Computed values

[HSE06+D3] tungsten disulfide [R3m]: ΔH_f = -0.91 eV per atom [experimental value: WS2 (P63/mmc): formation enthalpy -62 kcal/mol, or -0.896 eV/atom (298 K)]
[r2SCAN] BeAlBS₄ [I4̄]: volume per atom = 16.4 Å3/atom